Simulation summary

LaTlSSe in R3m; r2SCAN; mean electron effective mass: 1.01 m_e
hafnium germanate in P4̄m2; SCAN; mean electron effective mass: 0.29 m_e